{"formula": "Al1 Au6 Cu1 Sr2", "sg": "C2/m", "xc": "r2SCAN", "σ_abs/V for a small spherical nanoparticle in water at λ = 400–700 nm [μm²/μm³]": 26, "σ_abs/V for a small spherical nanoparticle in water at λ = 700–1350 nm [μm²/μm³]": 5.5}
{"formula": "As1 Na1 Sr1", "sg": "P6̄2m", "xc": "r2SCAN+rVV10 shifted to the HSE06 gap", "ordinary refractive index at 589 nm": 3.33, "c-axis refractive index at 589 nm": 3.32}
{"formula": "HgZnGeS4", "sg": "I-4", "xc": "HSE06", "calculated VBM–CBM gap [eV]": 2.41}
{"formula": "La2 Pd1 Pt1 Si4", "sg": "Amm2", "xc": "r2SCAN", "ε′(633 nm)": -0.33, "Im(ε) at 633 nm": 16}